Simulation summary

- m-HfO₂, complex of calcium replacing hafnium and silicon replacing hafnium, charge -1, spin 1/2, about C1 symmetry, nucleus: Hf with 7 O at 1.99 to 2.27 Å, 2.24 Å from the atom with the most spin: PBEsol on HSE06 geometries (remark: this charge is never the stable one; the isotropic part lacks core polarization) isotropic component of the ¹⁷⁷Hf hyperfine tensor -14.7 MHz, dipolar ¹⁷⁷Hf hyperfine coupling constant T (A∥ = a_iso + 2T) -0.56 MHz